Calculated properties

At the r²SCAN ΔSCF on r²SCAN+rVV10 geometries level, a Hf atom (in C9H17HfN2; bonded to 2 N and 5 C, and to 2 O of the surface) of the adsorbed product of the step O-H* + HfCp(NMe2)3 → O-Hf(C5H5)(NMe2)2* + HNMe2 on hydroxylated monoclinic HfO2(-111), with 2.3 terminal OH and 2.3 bridging OH per nm² (coverage 0.76 per nm²) (remark: its lab check passed, but had no case like this; its calibration, in a metal, may not carry over; the product may have lower forms; less sure for a transition metal in a compound) shows a core-level Hf 4f7/2 binding energy (from the vacuum level of the adsorbate-free surface, calibrated to one measured line) of 21.05 eV.